formula	space group	method	result
rhombohedral TiCs2Po3O12	R-3m	r2SCAN	average partial charge on cesium by Bader partitioning 0.92 e; average partial charge on titanium by Bader partitioning 2.38 e; average partial charge on polonium by Bader partitioning 3.04 e; average partial charge on oxygen by Bader partitioning -1.11 e
ZnNi2O4	I41/a	r2SCAN+U	average partial charge on zinc by Bader partitioning 1.35 e; average partial charge on nickel by Bader partitioning 1.47 e; average partial charge on oxygen by Bader partitioning -1.07 e
tetragonal Ga8FeLu2	P4/mmm	r2SCAN	average partial charge on lutetium by Bader partitioning 1.43 e; average partial charge on iron by Bader partitioning -0.25 e; average partial charge on gallium by Bader partitioning -0.33 e
monoclinic YTl4Cl7	C2/m	r2SCAN+rVV10	average partial charge on thallium by Bader partitioning 0.74 e; average partial charge on yttrium by Bader partitioning 2.17 e; average partial charge on chlorine by Bader partitioning -0.73 e
hexagonal Ga3PdCa3Si2	P-62m	r2SCAN	average partial charge on calcium by Bader partitioning 1.33 e; average partial charge on palladium by Bader partitioning -1.11 e; average partial charge on gallium by Bader partitioning -0.10 e; average partial charge on silicon by Bader partitioning -1.29 e
CeAgAs2	P4/nmm	r2SCAN	average partial charge on cerium by Bader partitioning 1.61 e; average partial charge on silver by Bader partitioning 0.02 e; average partial charge on arsenic by Bader partitioning -0.81 e
tetragonal Sn3Ni4La2Sb	P-4m2	r2SCAN	average partial charge on lanthanum by Bader partitioning 1.53 e; average partial charge on nickel by Bader partitioning -0.55 e; average partial charge on tin by Bader partitioning -0.18 e; average partial charge on antimony by Bader partitioning -0.30 e
tetragonal Cu3Ni12V	P4/mmm	r2SCAN	average partial charge on vanadium by Bader partitioning 1.17 e; average partial charge on nickel by Bader partitioning -0.11 e; average partial charge on copper by Bader partitioning 0.04 e
orthorhombic BiSnIn2	Pmmn	r2SCAN+rVV10	average partial charge on indium by Bader partitioning 0.18 e; average partial charge on tin by Bader partitioning -0.10 e; average partial charge on bismuth by Bader partitioning -0.26 e
CaZnVF6	P-31c	r2SCAN+U	average partial charge on calcium by Bader partitioning 1.71 e; average partial charge on zinc by Bader partitioning 1.51 e; average partial charge on vanadium by Bader partitioning 1.61 e; average partial charge on fluorine by Bader partitioning -0.81 e
tetragonal Ga2Pd7La3	I4/mmm	r2SCAN	average partial charge on lanthanum by Bader partitioning 1.54 e; average partial charge on palladium by Bader partitioning -0.72 e; average partial charge on gallium by Bader partitioning 0.19 e
HfCuAu	P4/mmm	r2SCAN	average partial charge on hafnium by Bader partitioning 1.65 e; average partial charge on copper by Bader partitioning -0.46 e; average partial charge on gold by Bader partitioning -1.18 e